Q: What does PBE0-D3(BJ)//ωB97X-D3(BJ) give for gaseous Ru(C2H5)Cl3 (remark: a ground state's spin is unsure)?
A: The energy of the triplet relative to the singlet is -4.0 kJ/mol.

Q: What does hybrid DFT (HSE06) give for GaN (wurtzite), Sr content 25% and Ti content 25% of cation sites (σ = 0, single SQS configuration, Ga24Sr12Ti12N48) (remark: not checked against measurements)?
A: The static permittivity perpendicular to c (at fixed strain) is 12.68 and the static permittivity along c (at fixed strain) is 14.89.